First-principles data

[DFT-HSE06] cubic GaP, silicon–vacancy defect pair (SiGa–VGa), in its lowest form at each charge (remark: it may have changed its form; not checked against measurements): transition level above the valence band top at -2% biaxial strain in the (001) plane in the most favourable orientation (-1/-2) = 0.849 eV
[PBEsol ΔSCF on r²SCAN+rVV10 geometries] bare monoclinic HfO2(001), Cl atom (bonded to Hf, and to Hf of the surface; one of 2 alike) of intact adsorbed HfCl4, coverage 0.95 per nm² (remark: its lab check passed, but had no case like this; the surface is metastable, as it has a lower form; partly dissociated, with a bond stretched by over 18%; a bond of the surface opens): core-level Cl 2p3/2 binding energy (from the vacuum level of the adsorbate-free surface, calibrated to one measured line) = 204.24 eV
[ωB97M-V//r²SCAN+rVV10] fluorinated (111) surface of cubic bixbyite In₂O₃, 3.4 F atoms/nm², ligand transfer F* + SiCl3(CH3) → Cl* + SiFCl2(CH3), which hands Cl to a top In atom (originally bonded to 3 O and 3 F), 1.78 nm² cell (remark: not checked against measurements; the reagent may bind far more strongly at the surface's O): adsorption energy before reaction (negative if bound) = -0.53 eV
[DFT-HSE06] m-ZrO₂, carbon–silicon defect pair (CO–SiZr), charge +3, spin 1/2, on the O site with 3 Zr at a mean 2.09 Å, about C1 symmetry, nucleus: Zr with 6 O at 2.02 to 2.26 Å and 1 C at 2.73 Å, 2.73 Å from the atom with the most spin (remark: the isotropic part lacks core polarization): axial ⁹¹Zr hyperfine coupling b (A∥ = a + 2b) = -5.47 MHz
[DFT-HSE06] zinc blende InP [F4̄3m, cubic], substitutional manganese on the indium site (MnIn), charge -1, spin 5/2, about Td symmetry, nucleus: In with 4 P at 2.54 to 2.57 Å, 4.14 Å from the atom with the most spin, mean of 12 alike (remark: the isotropic part lacks core polarization): principal ¹¹⁵In hyperfine value (smallest in size) = 18.6 MHz, principal ¹¹⁵In hyperfine value (middle in size) = 18.8 MHz, principal ¹¹⁵In hyperfine value (largest in size) = 21.1 MHz
[dielectric-dependent r²SCAN hybrid on r²SCAN geometries] AlN [P6₃mc, hexagonal], Co replacing Al at an edge-type threading dislocation with an a-type Burgers vector, Burgers vector 1/3⟨11-20⟩, line along [0001], glide plane (1-100), core structure: 4 ring, one defect per 10.0 Å of line (remark: the same calculation in r2SCAN missed its lab check in Si; the clean core has a lower form, which was corrected for): binding energy to the dislocation (positive if they attract, charge -1) = 1.33 eV
[DFT-r2SCAN] 4H-SiC [P6₃mc, hexagonal], chlorine–vacancy defect pair (ClC–VSi), on the hexagonal site of C and the quasi-cubic site of Si, net spin 2 μB at charge +1 and 1 μB at charge 0 (remark: the spin is unsure; this method missed its lab check): transition level above valence band (+1/0) = 1.15 eV, transition level below conduction band (+1/0) = 1.46 eV
[DFT-PBEsol] hydroxylated α-cristobalite SiO₂(101) (single silanols, 4.9 OH/nm²), band of the O-H stretch of weakly hydrogen-bonded OH bonded to Si (the lower in wavenumber of 2 such; 2 modes per cell) at the reacting site before the step O-H* + Mo(NtBu)2(NMe2)2 → O-Mo(NtBu)2(NMe2)* + HNMe2, 1.6 nm² cell (remark: not checked against measurements; rough, from few k-points): infrared intensity (per cell, summed over both in-plane directions) = 1100 km/mol
[rev-vdW-DF2] reaction Ru(Me-amd)2(CO)2* + O* → Ru(Me-amd)2(CO)* + CO2* on Ru(0001), Me-amd: N,N'-dimethylacetamidinate (remark: this method missed its lab check; the saddle is only one stage's, and another may be higher; a lower path, on which other bonds change too, may exist; the barrier may be far too high, as the path may not begin at the reactant's lowest pose; DFT didn't follow the whole path): activation barrier from the separately adsorbed reactants = 2.24 eV
[r²SCAN+rVV10] bare Ir(111), reaction MoCl5 → MoCl4* + Cl* (dissociative adsorption), 1.02 nm² cell: Mo-Cl distance at the transition state (a bond that the reaction breaks) = 3.01 Å, lower bound on the transition state's imaginary frequency = 60 cm-1
[r²SCAN on HSE06 geometries] rutile (TiO₂), gallium–hydrogen defect pair (Ga_Ti–Hᵢ), charge -1, spin 1/2, about C1 symmetry, nucleus: Ti with 6 O at 1.95 to 2.04 Å, with the most spin: net spin on the atom (in its Voronoi cell) = 0.488 electrons
[DFT-r2SCAN] amorphous In-Ga-O with In:Ga = 1:5, In atom (bonded to 6 O; 3.71 Å from the defect) at interstitial H (charge -1; as H on metal; nearest metals Ga at 1.6 Å, Ga at 1.9 Å, Ga at 2.6 Å, Ga at 2.9 Å and Ga at 3.0 Å) (remark: such values missed their lab check, which had only other elements; a learned potential made the glass; usually not the lowest form at this charge; the sign means little, as η is near 1): quadrupole coupling C_Q of ¹¹⁵In = -267 MHz, field-gradient asymmetry η = 0.92
[r²SCAN + T-matrix and Boltzmann transport] zinc blende GaSb, substitutional tin on the antimony site (SnSb), charge -1, no free-carrier scattering, 1e20 defects/cm³ (remark: this method missed its lab check on dopants that give free carriers; the defect's scattering is probably a little low): lattice thermal conductivity at 200 K = 50.6 W/(m K), lattice thermal conductivity at 400 K = 23.6 W/(m K), lattice thermal conductivity at 600 K = 14.6 W/(m K)
[BEEF-vdW + harmonic transition-state theory on rescaled rev-vdW-DF2 geometries and vibrations] outward fluorine transport at the (100)-oriented copper surface, 1.7 F atoms/nm², from its most stable site 2.15 to 4.3 Å deep to that on the surface (remark: not checked against measurements; a lower route may have been missed; the saddle leads to a state with a displaced host atom): log10 of the rate constant in s⁻¹ (200 °C) = 12.8, log10 of the rate constant in s⁻¹ (300 °C) = 12.8, log10 of the rate constant in s⁻¹ (400 °C) = 12.9
[r²SCAN+rVV10] diamond(111), with one H on each top C atom, after adsorbing 18.3 O per nm², 0.88 nm² cell (remark: this method missed its lab check on level shifts): shift of the vacuum level from the unmodified surface (against the potential deep in the slab) = 1.95 eV
[r²SCAN+rVV10] otherwise H-terminated Si(110), band of the scissor of BH2 bonded to Si (one mode per cell) at the reacting site after the step BH3(g) → BH2* + H* (at two bonded surface atoms (bare Si and bare Si)), 1.3 nm² cell (remark: not checked against measurements; the product may have lower forms): infrared intensity (per cell, field normal to the surface) = 10 km/mol
[rev-vdW-DF2] the reaction 5 MoOCl4(g) + 26 SiH3Cl(g) → Mo5Si3(s) + 5 SiCl4(g) + 13 SiCl2(g) + 5 SiO(g) + 39 H2(g) (remark: this method missed its lab check, putting depositions too far uphill): electronic reaction energy = 8.16 eV, reaction free energy with each gas at 1 bar (200 °C) = -11.38 eV, reaction free energy with each gas at 1 bar (300 °C) = -15.01 eV, reaction free energy with each gas at 1 bar (400 °C) = -18.67 eV
[r²SCAN + one-dimensional multiphonon theory with HSE06 coupling] α-Al2O3 [R-3c], N on O's site next to a vacancy of O, net spin 1 μB at charge +2 and 0 μB at charge +1, in a metastable form at charge +1 (remark: depends on where the coupling is taken; such values missed their lab check badly, and real capture can be far faster): direct multiphonon capture cross-section at 300 K (hole capture at charge +1) = 8.6e-18 cm²
[r²SCAN ΔSCF on HSE06 geometries] SiO₂/Si₃N₄ stack, N atom (bonded to 3 Si at 1.72 to 1.79 Å; 3.2 Å from the defect's centre; 0.9 Å into the amorphous SiO2 from the interface) at an N vacancy with added Cl (charge +2; 1.9 Å into the amorphous SiO2 from the interface) in a stack (remark: atoms' shifts narrowly missed their lab check; one small model of the interface; atoms move off their sites): core-level N 1s binding-energy shift (relative to the same atom without the defect) = 1.83 eV
[PBEsol on r²SCAN geometries] CoSi₂ [Fm3̄m, cubic], vanadium diffusing interstitially (remark: not checked against measurements): migration barrier (in all three dimensions) = 3.28 eV, solution energy at the highest saddle (against bulk V) = 2.32 eV
[r²SCAN+rVV10] clean (110) face of GaAs, reaction In(CH3)3(g) → In(CH3)2* + CH3* (dissociative adsorption; In(CH3)2 goes to the As atom and CH3 to the Ga atom) at two bonded surface atoms (bare Ga and bare As), 1.35 nm² cell (remark: not checked against measurements): adsorption energy before reaction (negative if bound) = -1.16 eV, reaction energy (from the separated reactants to the product) = -1.81 eV
[HSE06 ΔSCF on r²SCAN+rVV10 geometries] Si₀.₅Ge₀.₅(100) with OH and H coadsorbed at the Si and Ge sites, respectively, of every dimer, on alternate sides of the row, C atom (in C5H13AlO; bonded to 3 H and Al; one of 2 alike) of reacted AlMe2(OiPr) (turned into C5H14AlO2 (with OH from the slab, on Si)), coverage 0.82 per nm² (remark: its lab check passed, but had no case like this; one random arrangement of the alloy; other products may be lower): core-level C 1s binding energy (from the vacuum level of the adsorbate-free surface, calibrated to one measured line) = 287.84 eV
[DD-PBE0 on HSE06 geometries] wurtzite GaN [P6₃mc, hexagonal], germanium–lithium defect pair (GeGa–LiGa), charge +1, spin 1, about C1 symmetry, nucleus: N with 3 Ga at 1.95 to 1.96 Å and 1 Li at 2.22 Å, 3.54 Å from the atom with the most spin: isotropic ¹⁴N hyperfine coupling a = 11.2 MHz, axial ¹⁴N hyperfine coupling b (A∥ = a + 2b) = 16.8 MHz, quadrupole coupling eQVzz/h of ¹⁴N = 4.05 MHz, net spin on the atom (in its Voronoi cell) = 0.720 electrons
[r²SCAN with HSE06 band edges] rutile GeO2 [P42/mnm], interstitial Au (remark: a lower state may be missing; spin-orbit coupling matters here, and is left out; less sure for a partly filled d or f shell; an unsure finite-size correction; the host's gap may be too narrow): transition level above valence band (+4/+3) = 0.73 eV, transition level below conduction band (+4/+3) = 3.03 eV, transition level above valence band (+3/+2) = 1.22 eV, transition level below conduction band (+3/+2) = 2.54 eV
[harmonic transition-state theory on RPBE//rev-vdW-DF2] Al(N(CH₃)₂)2(a) + ZrBr₄(a) → Al(N(CH₃)₂)2Br(a) + ZrBr₃(a) on Al-terminated D023-ZrAl₃ (110): log10 of the forward rate constant in s⁻¹ (200 °C, per site at unit coverages) = 5.6, log10 of the forward rate constant in s⁻¹ (300 °C, per site at unit coverages) = 6.9, log10 of the forward rate constant in s⁻¹ (400 °C, per site at unit coverages) = 7.7, log10 of the backward rate constant in s⁻¹ (300 °C, per site at unit coverages) = 10.6
[HSE06 on r²SCAN geometries] amorphous In-Zn-O with In:Zn = 1:5, O atom (bonded to 2 In and 2 Zn; 3.40 Å from the defect) at an O vacancy holding one H (charge -1; as H on metal; the missing O was bonded to 1 In and 3 Zn; nearest metals Zn at 1.6 Å, Zn at 1.9 Å, In at 2.1 Å, Zn at 2.5 Å and Zn at 3.1 Å) (remark: such values missed their lab check; a learned potential made the glass; it may ionize in a larger cell; metals trap two of the electrons, and in HSE06 such forms are almost never as stable as charge +1; the sign means little, as η is near 1): quadrupole coupling C_Q of ¹⁷O = -2.91 MHz
[r²SCAN+rVV10] amorphous Na2Si2O5, reaction Na-O + NH3 → Na-NH2 + H-O of one molecule with one Na-O bond, at one 2.2 Å bond picked for a low transition state and for a low product, with the attacked Na bonded to 3 O, and the leaving O to 1 Si and 2 Na at angles of 87° and 145° to the bond, with the molecule beside it, before it reacts (remark: a learned potential made the glass; other bonds change too): Bader charge of the attacked Na = 0.89 e, Bader charge of the leaving O = -1.59 e, Bader charge of the molecule's N = -1.37 e, Bader charge of the transferred H = 0.49 e
[RPBE//rev-vdW-DF2] splitting of surface-bound SiBrI₂ into surface-bound SiBrI and one iodine adatom on the molybdenum/silicon-terminated (110) face of tetragonal MoSi₂ (remark: further bonds break past the saddle): activation barrier from the adsorbed reactant = 0.12 eV
[HISS + one-dimensional multiphonon theory with HSE06 coupling] tetragonal SrTiO3 [I4/mcm], Cr on Ti's site, net spin 0 μB at charge +2 and 1 μB at charge +1 (remark: the same atoms are lower as another defect; depends on the cell's size; may include a distortion of the host itself; other routes probably dominate; such values missed their lab check badly, and real capture can be far faster): direct multiphonon capture cross-section at 300 K (hole capture at charge +1) = 1.4e-18 cm²
[r²SCAN+rVV10 on rev-vdW-DF2 geometries] pristine (110) facet of Nb, ordered monolayer of the phosphonic acid C12H27O3P (R-PO(OH)2 → RPO3H* + ½ H2, R = dodecyl), 5.21 molecules per nm², 2 per cell (remark: not checked against measurements): reaction energy per molecule (from the uncoated surface and the gas, negative if favourable) = -4.20 eV, work function of the uncoated surface = 4.67 eV
[r²SCAN+rVV10] single Cl atom adsorbed on Au(111) (remark: not checked against measurements): adsorption energy from the free atom (negative if bound) = -2.692 eV
[r²SCAN-D4//ωB97X-D3(BJ)] reactant complex of the gas-phase oxidative addition Pt(acac)2 + CH3OH → PtH(CH3O)(acac)2, singlet; acac: acetylacetonate (remark: not checked against measurements): enthalpy at 298 K relative to the separated reactants = -29.3 kJ/mol